Hf on Si's site next to Mg on Si's site in alpha-quartz SiO2 (P3221) (in its lowest form at each charge) was studied in DFT-HSE06 (remark: depends on the cell's size; not checked against measurements), where its relaxation volume (charge -1, Fermi level at the valence band top) equals 31.7 Å³ and its relaxation volume (charge -1, Fermi level at the conduction band bottom) equals 14.8 Å³.